Computed values

Within DFT (PBEsol), the (110) surface of Fe2Co in I4/mmm (9.9 Å film) is found to have a WF of 4.95 eV.
Within GAM, hexagonal Y<sub>2</sub>Pt<sub>3</sub>Al in P6<sub>3</sub>/mmc (remark: doubtful: it includes the strain energy of another functional's geometry) is found to have a formation energy of -0.89 eV atom⁻¹.
rhombohedral Hf<sub>3</sub>Ti<sub>3</sub>VN<sub>7</sub> in R3m was studied in PET-OMat-S (machine-learned potential), where its single-crystal elastic constant C44 equals 169.9 GPa and its Poisson's ratio (Hill) equals 0.259.
Within DFT (PBEsol), a neutral Pt-on-Fe antisite (site 2 of 3) in Fe3PtAl4 in P4/mmm (32-atom cell) is found to have a DOS within ~0.4 eV of E<sub>F</sub> of 0.761 states/eV per atom, a spin polarization near E<sub>F</sub> of -22.24 % and a max. atomic spin moment m<sub>s</sub> of 0.564 μ_B.
a monoclinic Cd<sub>4</sub>HgSeTe<sub>4</sub>(010) slab in Cm (film thickness 9.1 Å) was studied in DFT (PBEsol), where its ionization potential equals 5.25 eV.
Mn2FeNiGe2 in Amm2 was studied in DFT (PBEsol), where its DOS within ~0.4 eV of E<sub>F</sub> equals 0.786 states/eV per atom, its spin polarization near E<sub>F</sub> equals -11.31 %, its max. atomic spin moment m<sub>s</sub> equals 2.336 μ_B and its ΔE<sub>mix</sub> vs. P63/mmc MnFeGe and P63/mmc MnNiGe equals -1.119 meV per atom.
tetragonal ordered Hf<sub>2</sub>Ge<sub>0.5</sub>Si<sub>0.5</sub> in P4/mcc was studied in DFT-LDA (remark: doubtful), where its DOS within ~0.4 eV of E<sub>F</sub> equals 0.459 states/eV per atom.
A S dopant on a B site (site 2 of 2) in rhombohedral molybdenum diboride (1 out of 16) was studied in DFT (PBEsol), where its DOS within ~0.4 eV of E<sub>F</sub> equals 0.283 states/eV per atom.
Within DFT (PBEsol), Pb3Hg3SeTe4S in Cm is found to have a hole effective mass m<sub>h</sub>* harmonically averaged over directions of 0.383 m_e and a ΔE<sub>mix</sub> vs. Cm Pb<sub>3</sub>Hg<sub>3</sub>SeTe<sub>5</sub> and Cm Pb<sub>3</sub>Hg<sub>3</sub>SeS<sub>5</sub> of 17.78 meV per atom.
A neutral native Ge interstitial in monoclinic Ge<sub>6</sub>Si<sub>5</sub>C<sub>3</sub> in Cm (calculated in a cell of 28 atoms) was studied in HSE06 hybrid DFT, where its DOS within ~0.4 eV of E<sub>F</sub> equals 0.082 states/eV per atom.
A (001)-oriented slab of LaZn<sub>2</sub>In (roughly 8 angstroms thick, using the ordered phase's crystallographic axes, outermost indium atoms replaced by aluminum) was studied in r2SCAN meta-GGA, where its DOS within ~0.2 eV of E<sub>F</sub> equals 0.558 states/eV per atom.
A Sb dopant on a Ge site (8-fold site) in monoclinic hafnium digermanide (HfGe<sub>2</sub>) in C2/c (1 out of 20) was studied in SOGGA11 (remark: doubtful: it includes the strain energy of another functional's geometry), where its substitution energy E<sub>sub</sub> equals 0.73 eV.
monoclinic La<sub>4</sub>N<sub>2</sub>O<sub>3</sub> in C2/m was studied in r2SCAN+rVV10, where its average electron effective mass equals 1.00 m_e.
orthorhombic Sc<sub>2</sub>Pt<sub>5</sub>Zn in Pbam was studied in r2SCAN meta-GGA, where its formation energy equals -1.14 eV atom⁻¹.
Within rVV10, Mn substituting for Os (site 2 of 2) in OsSi2 in Cmce (1 in 8) is found to have a net magnetic moment of the simulation cell (spin only) of 0.999 μ_B and a max. atomic spin moment m<sub>s</sub> of 1.056 μ_B.
Within r2SCAN+D3(BJ)-ATM, a Ga dopant on an Au site in monoclinic Zr<sub>2</sub>AuAl<sub>2</sub> in C2/m (1 out of 6) is found to have a substitution energy E<sub>sub</sub> of 0.12 eV.